At the vdW-DF2 level, Ca₂RhF₈ (space group No. 12) shows a calculated band gap E_g of 0.00 eV. At the MACE-MPA-0 (machine-learned potential) level, a neutral Al-on-Ge antisite in GeAl2O4 (space group Ama2) (42-atom cell, from the pure elements) shows a defect formation enthalpy ΔH_f of -1.83 eV.